We ran scalar-relativistic ωB97M-V on an isolated system of one neutral gold atom and one neutral lead atom (lowest electronic state found, relative to the separate atoms) (remark: not checked against measurements) and found that its interatomic potential at 1 Å is 402.7 eV and its interatomic potential at 1.1 Å is 259.1 eV.
We ran scalar-relativistic PBE0 on an isolated system of one neutral sulfur atom and one neutral tungsten atom (lowest electronic state found, relative to the separate atoms) (remark: not checked against measurements; lacks spin-orbit coupling, which matters here) and found that its interatomic potential at 0.9 Å is 199.5 eV, its interatomic potential at 1 Å is 124.3 eV, its interatomic potential at 1.1 Å is 79.08 eV, its interatomic potential at 1.2 Å is 50.17 eV, its interatomic potential at 1.3 Å is 30.23 eV and its interatomic potential at 1.4 Å is 17.09 eV.